crystal, space group, theory, calculated in-gap extent of unoccupied surface states below the bulk CBM [eV], calculated band gap narrowing due to occupied surface states [eV], calculated total extent of surface states into the band gap [eV]
CuCdAlTe3, Cm, a search for surface states (r2SCAN), 0.00, 0.00, 0.00